* AsCa₈I₄P₃ [R3̄m], Mn incorporated on the Ca sublattice (Mn_Ca), Wyckoff site 18h, x = 0.16, y = 0.84, z = 0.6, growth conditions giving the lowest defect formation energy: r²SCAN+rVV10 with HSE06 band edges midgap formation energy 0.78 eV
* Sc6WO12 [R-3], W on Sc's site, in the growth that favours it most: r²SCAN with HSE06 band edges midgap formation energy -2.41 eV
* strontium gallate [P2₁/c], Mn incorporated on the Ga sublattice (Mn_Ga), 4e position (0.22, 0.56, 0.37), grown under conditions most conducive to this defect: r²SCAN with HSE06 band edges (remark: further charges may be stable) midgap formation energy 0.85 eV
* Li₂Mg₂O₁₂S₃ [Pbcn], Cu incorporated on the Mg sublattice (Cu_Mg), at the chemical potential limit most favorable to the defect: r²SCAN with HSE06 band edges midgap formation energy 0.51 eV
* calcium pyrovanadate [C2/m], Ca self-interstitial (Caᵢ), at the chemical potential limit most favorable to the defect: r²SCAN with HSE06 band edges midgap formation energy 0.07 eV
* GeHg₂O₄ [Fddd], Sb incorporated on the Ge sublattice (Sb_Ge), equilibrated with the crystal's decomposition phases: r²SCAN+rVV10 with HSE06 band edges midgap formation energy 0.74 eV
* GeO₈Ti₃ [C222], Al incorporated on the Ti sublattice (Al_Ti), Wyckoff 4k, (x, y, z) = (0.25, 0.25, 0.75), lowest defect E_f over the allowed chemical potential range: r²SCAN with HSE06 band edges midgap formation energy 0.83 eV
* AlInN₂ [Pmc2₁], Mg incorporated on the In sublattice (Mg_In), equilibrated with the crystal's decomposition phases: r²SCAN with HSE06 band edges midgap formation energy 0.96 eV
* Bi₂O₂Se₃Sr₂ [C2/m], O-on-Se antisite (O_Se), 4i, frac. coords. 0.37 0 0.29, growth conditions minimizing the defect's E_form: r²SCAN with HSE06 band edges (remark: further charges may be stable) midgap formation energy 0.69 eV
* RbSbBrF3 [P-1], Sn on Sb's site, in the growth that favours it most: r²SCAN with HSE06 band edges (remark: further charges may be stable) midgap formation energy 0.52 eV
* Ba3AlF9 [Pnma], Si on Al's site, in the growth that favours it most: r²SCAN with HSE06 band edges midgap formation energy -0.75 eV
* SrTiO3 [Imma], interstitial Ti, in the growth that favours it most: r²SCAN with HSE06 band edges (remark: further charges may be stable; By its imaginary polar vibration the perfect crystal would distort at 0 K, and these numbers are for the undistorted form) midgap formation energy -2.00 eV
* barium metaantimonate [P3̄1m], Co incorporated on the Sb sublattice (Co_Sb), at the chemical potential limit most favorable to the defect: r²SCAN with HSE06 band edges (remark: further charges may be stable) midgap formation energy 2.00 eV
* Mg2GaSbN4 [Pmn21], W on Sb's site, in equilibrium with the phases into which the crystal would decompose: r²SCAN with HSE06 band edges (remark: further charges may be stable) midgap formation energy 0.45 eV
* barium metasilicate [R3̄m], Si self-interstitial (Siᵢ), at the chemical potential limit most favorable to the defect: r²SCAN with HSE06 band edges (remark: further charges may be stable) midgap formation energy 2.84 eV
* HfTiO4 [P-1], Ti on Hf's site, in the growth that favours it most: r²SCAN with HSE06 band edges midgap formation energy 0.44 eV